DFT results

crystal  symmetry  case  functional  remark  result
Ti4VN5  Immm  (001) surface, 7.4 Å film  PBEsol  -  work function 3.1 eV
NbWS3Te  P3m1  Sb substituting for Nb, 1 in 4  SevenNet-l3i5 (machine-learned potential)  doubtful: it includes the strain energy of another functional's geometry  substitution energy 3.0 eV
NbHfN$_2$  P$\bar{3}$m1  neutral niobium vacancy (V$_{Nb}$), periodic cell with 32 atoms  LDA  -  mean outward shift of the defect site's first shell of neighbours 0.073 Å; largest shift of a host atom 0.087 Å
BiIn$_2$Ag$_3$O$_6$  C2/m  (010) face, 5.1-Å-thick slab  vdW-DF-cx  doubtful: it includes the strain energy of another functional's geometry  surface energy 1.1 J/m²